DFT-r2SCAN run on WPd8(100) surface in I4/mmm, tetragonal finished: surface energy σ = 1.91 J/m^2
DFT-r2SCAN run on ThCr2Si2-type SmNi2As2 finished: heat of formation = -0.86 eV/atom
DFT-r2SCAN run on WFe42Si13As2(001) surface in I4mm, tetragonal, slab: large finished: ΔE_H* (r2SCAN) = -0.75 eV, ΔE_S* (r2SCAN) = -1.48 eV, r2SCAN adsorption energy of H relative to that of S = 0.73 eV
DFT-r2SCAN run on Hf4TlGaPbN2 in P3m1 finished: incompressibility = 110 GPa
r²SCAN+D4 run on gallium germanium telluride (GaGeTe) in R-3m, rhombohedral finished: energy barrier for interlayer sliding = 1.52 meV Å⁻²
DFT-r2SCAN run on GaAl2P3 in Cc, monoclinic, interstitial H atom finished: V(host + one H atom) − V(host) = 7.8 Å³, difference in total cell magnetic moment (with minus without one interstitial H atom) = 0.00 Bohr magnetons
HSEsol run on Mg8Cd8Zn16GeTe31 in Cm, monoclinic finished: calculated band-gap energy (incl. SOC) = 1.33 eV, crystallographic density Dx = 5.28 g/cm³, E_hull (compound itself excluded from the hull) = 50 meV per atom
r²SCAN+D4 run on Bi2Pt2AuTe4 in C2/m, monoclinic finished: incompressibility = 52 GPa
DFT-r2SCAN run on Pd2GaSn3 in Pcca, (021) surface finished: work function φ = 4.38 eV
DFT-r2SCAN run on Ti9C8As2 in P-3m1, trigonal finished: V/N = 12.0 Å³ per atom
DFT-r2SCAN run on Pb15ZnS32 in C2, (001) surface finished: surface energy σ = 0.37 J/m^2
DFT-r2SCAN run on Y3Pt4Ge6 in P21/m, monoclinic finished: heat of formation = -0.94 eV/atom
r²SCAN+U run on Mg2Ni2Ta2O9 in Pbcn, (110) surface finished: surface energy σ = 1.32 J/m^2
r²SCAN+rVV10 run on Mg30HgZnSe32 in Pm-3m, cubic finished: crystallographic density Dx = 4.50 g/cm³, E_hull (compound itself excluded from the hull) = 22 meV per atom, cohesive energy (E_coh) = 3.63 eV/atom
PBEsol with ACBN0's U's run on molybdic anhydride (MoO3) in R3, rhombohedral finished: mean ACBN0 U_p of the most electronegative anion = 7.8 eV
DFT-r2SCAN run on Hf8N5(001) surface in P-4m2, tetragonal finished: surface energy σ = 1.73 J/m^2
DFT-r2SCAN run on GdBe2Ge2 in I4/mmm, tetragonal finished: net magnetization = 0.00 μB per atom
r²SCAN, against HSE06's band edges run on HgZn2Be3Te6 in Pmc21, orthorhombic, interstitial H atom finished: EC − ED = 1.39 eV, acceptor ionization energy ΔEA from the valence band edge = 0.41 eV, depth of the defect's deepest level from the nearer band edge = 0.41 eV, defect formation energy of interstitial hydrogen in the +1 charge state for EF at the top of the valence band = 1.45 eV
DFT-r2SCAN run on FeGaAlSe4 in P222, orthorhombic finished: crystallographic density Dx = 4.59 g/cm³, E_hull (compound itself excluded from the hull) = 7 meV per atom, cohesive energy (E_coh) = 3.75 eV/atom
r²SCAN+rVV10 run on ZnGa2SnAs4 in I-42m, tetragonal finished: calculated minimum direct band gap = 0.64 eV
DFT-r2SCAN run on iron monoarsenide (FeAs) in P4/nmm, tetragonal finished: crystallographic density Dx = 5.16 g/cm³, cohesive energy (E_coh) = 3.67 eV/atom, N(EF) = 0.415 per eV per atom; vs experiment: FeAs (phase not stated): density 7.85 g/cm³ (298 K, orthorhombic crystals)
r²SCAN+rVV10 run on K3Al2H6F3 in P63/m, hexagonal finished: V/N = 19.5 Å³ per atom
DFT-r2SCAN run on Sc2Zr2Ge3Se(010) surface in Cmcm, orthorhombic finished: surface energy σ = 0.37 J/m^2
DFT-r2SCAN run on ordered LiSr0.75Ca0.25Ga0.5Al0.5N2 in P-1, triclinic finished: crystallographic density Dx = 4.21 g/cm³, cohesive energy (E_coh) = 4.18 eV/atom
r²SCAN+DMFT at 600 K with a fixed double counting run on NaFe12As6 in P-31m, double counting: fixed, kelvin: 600 finished: spectral weight on magnetic ions normalised to the total at the poorer edge of the DMFT energy gap, assigned 0 if there is no gap or a broad band sets it = 0.00 %
r²SCAN+rVV10 run on Hf2Pt2SnGe in I-42d, (110) surface finished: surface energy σ = 2.27 J/m^2
DFT-HSE06 run on CsRbAgNbS4 in C2/c, monoclinic finished: calculated electronic band gap = 3.16 eV
r²SCAN+D4 run on α-GeTe in R3m finished: heat of formation = -0.04 eV/atom; vs experiment: formation enthalpy -7.8 kcal/mol (298 K)
r²SCAN+rVV10 run on tin niobate (SnNb2O6) in C2/c, monoclinic finished: crystallographic density Dx = 5.75 g/cm³, E_hull (compound itself excluded from the hull) = -32 meV per atom, cohesive energy (E_coh) = 6.43 eV/atom
DFT-HSE06 run on Zn2Br2ClF in Cmc21, orthorhombic finished: calculated minimum direct band gap = 4.01 eV, calculated band-gap energy (incl. SOC) = 4.00 eV, crystallographic density Dx = 3.25 g/cm³, E_hull (compound itself excluded from the hull) = 63 meV per atom
DFT-r2SCAN run on NiAu2Tl3Bi3 in P-62m, hexagonal finished: V/N = 25.2 Å³ per atom
learned potential, on a structure that it relaxed and DFT didn't run on MnPdGe(11-21) surface in P-62m, hexagonal, slab: large finished: oxygen adsorption energy predicted by a machine-learning interatomic potential on a structure optimised by the potential rather than by DFT = -0.15 eV